According to transition-state theory with Eckart tunneling on PW6B95-D3(BJ)//ωB97X-D3(BJ), the gas-phase ligand exchange SiCl(CH3)3 + Al(CH3)3 → Si(CH3)4 + Al(CH3)2Cl (remark: not checked against measurements) has a log10(k_∞/cm³ molecule⁻¹ s⁻¹) at 100 °C of -27.6, a log10(k_∞/cm³ molecule⁻¹ s⁻¹) at 200 °C of -25.0, a log10(k_∞/cm³ molecule⁻¹ s⁻¹) at 300 °C of -23.3 and a log10(k_∞/cm³ molecule⁻¹ s⁻¹) at 400 °C of -22.0.
At the binary-encounter-Bethe (BEB) theory on Hartree-Fock orbitals with an ωB97M-V threshold level, gaseous CoOCl (name: chlorooxocobalt) (remark: not checked against measurements; its ionization threshold is unsure; Hartree-Fock's electronic state may differ from DFT's) shows a total electron-impact ionization cross section at 12 eV of 0.0719 Å², a total electron-impact ionization cross section at 15 eV of 0.804 Å², a total electron-impact ionization cross section at 20 eV of 2.33 Å², a total electron-impact ionization cross section at 30 eV of 4.49 Å², a total electron-impact ionization cross section at 50 eV of 6.45 Å² and a total electron-impact ionization cross section at 70 eV of 7.02 Å².
According to transition-state theory on optB88-vdW//r²SCAN+rVV10, the reaction WF6 → WF5* + F* at a full inhibitor layer of aniline (bound by aniline + OH* → C6H6N* + H2O; 4.5 per nm²), less one molecule per cell, on amorphous Al2O3 with 7.2×10¹⁴ OH/cm² (1.11 nm² supercell, gas pressure 10 Pa) (remark: not checked against measurements; an unconfirmed saddle; one patch of a glass that a learned potential made; the product can fall back, so it assumes a further step that takes 1 s; the slab has a lower form; with estimated vibrations) has a log10 of the net rate per site in s⁻¹ at 250 °C, ignoring competing reactions of -11.2, a log10 of the net rate per site in s⁻¹ at 400 °C, ignoring competing reactions of -10.8 and a log10 of the net rate per site in s⁻¹ at 550 °C, ignoring competing reactions of -11.2.
According to ωB97M-V//ωB97X-D3(BJ), the gas-phase dissociation AlH2(nBu)⁻ → AlH2⁻ + nBu (remark: not checked against measurements) has a dissociation energy at 0 K of 2.40 eV.
At the ωB97X-D3(BJ) level, gaseous VCl3(OEt) (name: trichloro(ethoxo)vanadium) shows a charge on the V atom from Hirshfeld population analysis (HPA) of 0.42 e, a Hirshfeld q_min(Cl) of -0.15 e, a max. Hirshfeld charge on one Cl atom of -0.12 e, a Hirshfeld group charge q(OEt) of -0.01 e, a Hirshfeld spin population on the V atom of 0.93 and a lowest Hirshfeld spin population on a single Cl atom of 0.00.
At the harmonic transition-state theory on RPBE//rev-vdW-DF2 level, CH3C(CH)CH3(ads) → CH3C(C)CH3(ads) + H(ads) on the Ru(0001) surface shows a log10(k_f/s⁻¹) at 200 °C of 12.9, a log10(k_f/s⁻¹) at 300 °C of 13.0, a log10(k_f/s⁻¹) at 400 °C of 13.1 and a base-10 logarithm of the per-site reverse rate constant in s⁻¹ at 300 °C and unit coverages of 7.5.
At the B2GP-PLYP-D3(BJ)//ωB97X-D3(BJ) level, the gas-phase dissociative ionization e⁻ + tfac → CH3C(O)CHCO + CF3⁺ + 2 e⁻ (parent molecule: the neutral radical of the trifluoroacetylacetonato ligand) (remark: not checked against measurements) shows a thermochemical reaction threshold ΔE(0 K) of 10.05 eV.
According to HSE06, wurtzite Al0.75Sc0.25N with 4.17% of the anions replaced by As (0 GPa, Al36Sc12N46As2 quasirandom supercell, single configuration) has a low-frequency dielectric constant for E ⊥ c, clamped cell of 9.60 and an ε_33^S (static) of 12.50.
According to a collision-limit estimate on CCSD(T)//PBE0-D3(BJ) with Lindemann falloff, the gas-phase reaction Al(N(CH3)2)Cl2 → Al(CH3NCH2)Cl2 + H (remark: not checked against measurements) has a log10 of the upper-bound first-order rate constant (s⁻¹) at 300 °C under 100 Pa of N2 of -17.2.
At the rev-vdW-DF2 on r²SCAN+rVV10 geometries level, one NH3 molecule on free-standing graphene with a six-atom hole (one ring) whose 6 rim atoms are replaced by N (remark: r2SCAN+rVV10 missed its lab check on the few such cases measured; partly strain, at r2SCAN+rVV10's lattice constant) shows an energy of the penetration transition state with respect to the free gas of 0.013 eV and an activation barrier E_a for the physisorbed species to penetrate the sheet of 0.38 eV.
At the r²SCAN level, Rh on Al's site in Al3Sc [Pm-3m] (remark: not checked against measurements) shows a defect formation energy relative to the lowest-energy Rh site at the Al-rich limit where a native defect becomes spontaneous of 0.32 eV, a defect formation energy relative to the lowest-energy Rh site at the Sc-rich limit where a native defect becomes spontaneous of 0.00 eV and a formation energy relative to the most stable Rh site, at the midpoint of the chemical potential range of 0.00 eV.
At the r²SCAN level, a Zn atom (bonded to 4 O; 2.81 Å from the defect) at an O vacancy (charge 0; the missing O was bonded to 4 Zn; nearest metals Zn at 1.5 Å, Zn at 1.7 Å, Zn at 2.0 Å, Zn at 2.1 Å and Zn at 2.8 Å) in amorphous Ga-Zn oxide (Ga:Zn = 1:5) (remark: not checked against measurements; a learned potential made the glass; with the core hole its sign may differ) shows a ΔE_B(Zn 1s, initial state) with respect to the pristine-film Zn average of 0.31 eV and a defect-induced initial-state shift in the Zn 1s binding energy of the same atom of 0.15 eV.
At the r²SCAN+rVV10 level, the reaction Si-N + NH3 → Si-NH2 + H-N of one molecule with one Si-N bond in amorphous hydrogenated silicon carbonitride (a-SiCN:H) containing 21 at.% hydrogen (Si46N32C26H28 model) (for a single 1.84 Å bond selected for its low transition-state energy, attacked Si coordinated by 1 N and 3 C, leaving N by 3 Si at 84° and 132° to that bond) (remark: the glass is a bond-switching model; this glass's gap and easiest reactions may be those of defects) shows a calculated supercell bandgap at the Γ point prior to insertion of the molecule of 3.06 eV, a calculated Γ-point electronic gap of the cell in the initial state (molecule in place, not yet reacted) of 3.10 eV, a calculated supercell bandgap at the Γ point in the transition state of 3.06 eV and a calculated band gap E_g of the simulation cell (Γ point, product) of 3.17 eV.
According to transition-state theory on optB88-vdW//r²SCAN+rVV10, the reaction [C6H4N3]* + Hf(NMe2)4 → NMe2* + [C6H4N3]Hf(NMe2)3 (Hf(NMe2)4 = tetrakis(dimethylamido)hafnium) at a full inhibitor layer of benzotriazole (bound by benzotriazole + OH* → C6H4N3* + H2O; 2.1 per nm²) on amorphous SiO2 with 4.1 OH per nm² (1.45 nm² cell, gas at 10 Pa) (remark: not checked against measurements; an unconfirmed saddle; one patch of a glass that a learned potential made; the slab has a lower form; with estimated vibrations) has a log10 of the net rate per site in s⁻¹ at 150 °C, ignoring competing reactions of -2.5, a log10 of the net rate per site in s⁻¹ at 250 °C, ignoring competing reactions of -2.9 and a log10 of the net rate per site in s⁻¹ at 350 °C, ignoring competing reactions of -3.2.
At the ωB97M-V//ωB97X-D3(BJ) level, the gas-phase dissociation AlMe2(NHtBu)⁻ → AlMe2 + NHtBu⁻ (remark: not checked against measurements; the ion is at best metastable) shows a dissociation energy at 0 K of 3.38 eV.
According to HSE06, wurtzite Al0.75Sc0.25N:Si with 12.5% cation-site substitution and 4.17% of cation sites vacant for charge compensation (0 GPa, Al28Sc12Si6N48 quasirandom supercell, single configuration) (remark: not checked against measurements) has an a-axis length of 3.225 Å and a unit-cell edge c of 4.912 Å.